Computed values

AlGaInP3 (space group P3m1) / PET-OMat-S (machine-learned potential) / modulus of rigidity (Hill average): 40.03 GPa / E_VRH: 101.1 GPa / elastic stiffness constant C11: 129.5 GPa / elastic stiffness constant C12: 43.65 GPa / elastic stiffness constant C13: 36.65 GPa / elastic stiffness constant C33: 145.4 GPa
Al2InN4Sc (space group P3m1) / PET-MAD-S 1.6 (machine-learned potential) / modulus of rigidity (Hill average): 76.03 GPa / E_VRH: 198.8 GPa / elastic stiffness constant C11: 280.2 GPa / elastic stiffness constant C12: 119.0 GPa / elastic stiffness constant C13: 112.8 GPa / elastic stiffness constant C33: 299.6 GPa
NiPt7 (space group P2/m) / MACE-MPA-0 (machine-learned potential) / modulus of rigidity (Hill average): 61.55 GPa / E_VRH: 170.5 GPa / ν_VRH: 0.385 / longitudinal sound speed in the polycrystalline material: 4.117 km s⁻¹ / transverse acoustic velocity v_T in polycrystalline form: 1.780 km s⁻¹ / θ_D from elastic constants: 241.6 K
ThAl (space group Cmcm) / PET-OMat-S (machine-learned potential) / modulus of rigidity (Hill average): 26.37 GPa / E_VRH: 70.15 GPa / ν_VRH: 0.330 / longitudinal sound speed in the polycrystalline material: 3.598 km s⁻¹ / transverse acoustic velocity v_T in polycrystalline form: 1.812 km s⁻¹ / θ_D from elastic constants: 202.2 K
Cd6SSe2Te3 (space group C2/m) / PET-OMat-S (machine-learned potential) / modulus of rigidity (Hill average): 22.61 GPa / E_VRH: 59.24 GPa
CoFe8Mn3 (space group R32) / MEAM (force field) / modulus of rigidity (Hill average): 46.11 GPa / E_VRH: 126.9 GPa / elastic stiffness constant C11: 236.3 GPa / elastic stiffness constant C12: 148.1 GPa / elastic stiffness constant C13: 123.9 GPa / elastic stiffness constant C33: 270.1 GPa
As2Ga3P (space group I-4m2) / GGA-PBE / modulus of rigidity (Hill average): 43.94 GPa / E_VRH: 107.8 GPa / elastic stiffness constant C11: 131.7 GPa / elastic stiffness constant C12: 20.64 GPa / elastic stiffness constant C13: 44.94 GPa
CuAu-I ordered As2GaIn / GGA-PBE (remark: doubtful) / modulus of rigidity (Hill average): 28.91 GPa / E_VRH: 73.53 GPa / ν_VRH: 0.272 / H_V (empirical estimate): 4.366 GPa / longitudinal sound speed in the polycrystalline material: 4.205 km s⁻¹ / transverse acoustic velocity v_T in polycrystalline form: 2.355 km s⁻¹
Mg2STe (space group P3m1) / SevenNet-0 (machine-learned potential) / modulus of rigidity (Hill average): 15.97 GPa / E_VRH: 42.47 GPa / elastic stiffness constant C11: 67.28 GPa / elastic stiffness constant C12: 33.19 GPa / elastic stiffness constant C13: 27.31 GPa / elastic stiffness constant C33: 64.47 GPa
Hg2S3SeZn2 (space group P3m1) / GGA-PBEsol / modulus of rigidity (Hill average): 21.53 GPa / E_VRH: 58.08 GPa / elastic stiffness constant C11: 89.87 GPa / elastic stiffness constant C12: 49.61 GPa / elastic stiffness constant C13: 45.34 GPa
In5NP4 (space group R3m) / GFN1-xTB (tight binding) / modulus of rigidity (Hill average): 24.08 GPa / E_VRH: 64.39 GPa / elastic stiffness constant C11: 103.5 GPa / elastic stiffness constant C12: 49.60 GPa / elastic stiffness constant C13: 43.96 GPa / elastic stiffness constant C33: 110.1 GPa
GeRu3 (space group Pm-3m) / PET-OMat-S (machine-learned potential) / modulus of rigidity (Hill average): 23.89 GPa / E_VRH: 69.28 GPa / elastic stiffness constant C11: 251.9 GPa / elastic stiffness constant C12: 221.7 GPa / elastic stiffness constant C44: 32.47 GPa
C2PbTi4Zn (space group P-6m2) / MACE-MPA-0 (machine-learned potential) / modulus of rigidity (Hill average): 73.41 GPa / E_VRH: 187.9 GPa / elastic stiffness constant C11: 267.7 GPa / elastic stiffness constant C12: 117.2 GPa / elastic stiffness constant C13: 85.03 GPa / elastic stiffness constant C33: 196.7 GPa
γ′-Co3Ti / PET-OMat-S (machine-learned potential) / modulus of rigidity (Hill average): 79.30 GPa / E_VRH: 207.0 GPa / elastic stiffness constant C11: 225.9 GPa / elastic stiffness constant C12: 152.4 GPa / elastic stiffness constant C44: 132.0 GPa
rock-salt PbSe / GGA-PBE / modulus of rigidity (Hill average): 27.36 GPa / E_VRH: 68.72 GPa / elastic stiffness constant C11: 116.0 GPa / elastic stiffness constant C12: 12.39 GPa / elastic stiffness constant C44: 17.32 GPa [experiment: shear modulus 25.3 GPa (rock salt, ultrasonic sound velocity), Young's modulus 64.3 GPa (polycrystal, resonant ultrasound spectroscopy), C11 124 GPa (300 K), C12 19 GPa (cubic), C44 15.9 GPa (rock salt, 298 K)]
wurtzite LiBr (space group P63mc) / GGA-PBE / modulus of rigidity (Hill average): 6.98 GPa / E_VRH: 18.70 GPa / elastic stiffness constant C11: 29.01 GPa / elastic stiffness constant C12: 15.64 GPa / elastic stiffness constant C13: 13.83 GPa [experiment: LiBr (NaCl structure, Fm-3m): Young's modulus 37.67 GPa (polycrystal, 298 K, Voigt-Reuss-Hill average of single-crystal constants, from single-crystal elastic constants); LiBr (rock salt, Fm-3m): shear modulus 15.06 GPa (295 K, Hill average of single-crystal elastic constants, ultrasonic pulse)]
O6PbSn2Sr (space group Fm-3m) / MACE-MPA-0 (machine-learned potential) / modulus of rigidity (Hill average): 78.87 GPa / E_VRH: 197.6 GPa / elastic stiffness constant C11: 250.7 GPa / elastic stiffness constant C12: 74.56 GPa / elastic stiffness constant C44: 73.29 GPa / ν_VRH: 0.253
BaCu2GeO4 (space group P-3m1) / MACE-MPA-0 (machine-learned potential) / modulus of rigidity (Hill average): 9.79 GPa / E_VRH: 27.62 GPa / elastic stiffness constant C11: 44.31 GPa / elastic stiffness constant C12: 35.76 GPa / elastic stiffness constant C13: 52.95 GPa / elastic stiffness constant C33: 203.3 GPa
TiMo (space group Pm-3m) / EAM (force field) / modulus of rigidity (Hill average): 85.55 GPa / E_VRH: 221.2 GPa / E − E(Cmmm): 61.55 meV atom⁻¹
NaMgAs (space group P4/nmm) / PBEsol+D3(BJ)-ATM / modulus of rigidity (Hill average): 23.60 GPa / E_VRH: 58.94 GPa / elastic stiffness constant C11: 86.44 GPa / elastic stiffness constant C12: 8.05 GPa / elastic stiffness constant C13: 21.90 GPa
IrNiPd2Si4 (space group Pm) / MACE-MPA-0 (machine-learned potential) / modulus of rigidity (Hill average): 70.13 GPa / E_VRH: 183.9 GPa
CdSnO3 (space group R32) / MACE-MPA-0+D3(BJ) (machine-learned potential) / modulus of rigidity (Hill average): 48.96 GPa / E_VRH: 132.2 GPa / elastic stiffness constant C11: 236.7 GPa / elastic stiffness constant C12: 142.8 GPa / elastic stiffness constant C13: 98.30 GPa / elastic stiffness constant C33: 190.2 GPa
BaCo2PAs (space group I4mm) / SevenNet-0 (machine-learned potential) / modulus of rigidity (Hill average): 27.63 GPa / E_VRH: 73.86 GPa / elastic stiffness constant C11: 129.7 GPa / elastic stiffness constant C12: 50.58 GPa / elastic stiffness constant C13: 61.82 GPa / elastic stiffness constant C33: 83.08 GPa
CuAu-ordered Ga2PAs (space group P-4m2) / DFT-LDA / modulus of rigidity (Hill average): 50.91 GPa / E_VRH: 126.4 GPa / elastic stiffness constant C11: 158.7 GPa / elastic stiffness constant C12: 28.33 GPa / elastic stiffness constant C13: 57.47 GPa
Al2NbRu3 (space group P4/mmm) / MACE-MPA-0 (machine-learned potential) / modulus of rigidity (Hill average): 117.1 GPa / E_VRH: 297.4 GPa / elastic stiffness constant C11: 388.7 GPa / elastic stiffness constant C12: 133.8 GPa / elastic stiffness constant C13: 126.6 GPa / elastic stiffness constant C33: 389.9 GPa
Ru4GeSi3 (space group R3) / PET-OMat-S (machine-learned potential) / modulus of rigidity (Hill average): 83.02 GPa / E_VRH: 217.0 GPa / elastic stiffness constant C11: 321.2 GPa / elastic stiffness constant C12: 133.3 GPa / elastic stiffness constant C13: 109.8 GPa / elastic stiffness constant C33: 335.4 GPa
HfSi4Ti2Zr (space group Pm) / SevenNet-l3i5 (machine-learned potential) / modulus of rigidity (Hill average): 76.30 GPa / E_VRH: 194.9 GPa
SiAs2 (space group Pa-3), on the lattice of SiP2 / PET-OMAD-S (machine-learned potential) / modulus of rigidity (Hill average): 76.61 GPa / E_VRH: 203.3 GPa / elastic stiffness constant C11: 287.5 GPa / elastic stiffness constant C12: 149.3 GPa / elastic stiffness constant C44: 82.09 GPa / ν_VRH: 0.327
Cd2Zn3Se2Te3 (space group R3m) / PET-OMAD-S (machine-learned potential) / modulus of rigidity (Hill average): 18.95 GPa / E_VRH: 50.30 GPa / elastic stiffness constant C11: 76.45 GPa / elastic stiffness constant C12: 34.74 GPa / elastic stiffness constant C13: 31.88 GPa / elastic stiffness constant C33: 87.53 GPa
CdO6Sn2Zn (space group Cm) / SevenNet-l3i5 (machine-learned potential) / modulus of rigidity (Hill average): 29.11 GPa / E_VRH: 74.47 GPa / ν_VRH: 0.279 / longitudinal sound speed in the polycrystalline material: 3.956 km s⁻¹ / transverse acoustic velocity v_T in polycrystalline form: 2.189 km s⁻¹ / θ_D from elastic constants: 301.4 K
rock-salt ZrS (space group Fm-3m) / PET-OMAD-S (machine-learned potential) / modulus of rigidity (Hill average): 45.91 GPa / E_VRH: 123.8 GPa / elastic stiffness constant C11: 319.9 GPa / elastic stiffness constant C12: 43.27 GPa / elastic stiffness constant C44: 17.06 GPa / ν_VRH: 0.348
Al2GaSb3 (space group P3m1) / PET-MAD-S 1.6 (machine-learned potential) / modulus of rigidity (Hill average): 26.53 GPa / E_VRH: 67.75 GPa / elastic stiffness constant C11: 92.00 GPa / elastic stiffness constant C12: 32.69 GPa / elastic stiffness constant C13: 26.90 GPa / elastic stiffness constant C33: 97.94 GPa